First-principles data

O-deficient site (V_O) with added F close to the a-La2O3/a-SiO2 interface, 0.5 Å into the amorphous La2O3 from interface 1 / hybrid DFT (HSE06) (remark: one site in one model; shallow levels aren't counted; includes a wider rearrangement of the stack) / most stable defect charge state with the Fermi energy at the amorphous La2O3 valence-band edge: 1 e / charge state of lowest formation energy at the conduction band minimum of amorphous La2O3: -1 e
an O vacancy near the interface of amorphous La2O3 on amorphous HfO2, 1.2 Å into the amorphous La2O3 from interface 1, at a site bonded to 1 Hf + 3 La / TASK (remark: one site in one model; shallow levels aren't counted; includes a wider rearrangement of the stack; a lower structure may be missing) / most stable defect charge state with the Fermi energy at the amorphous La2O3 valence-band edge: 2 e / charge state of lowest formation energy at the conduction band minimum of amorphous La2O3: -2 e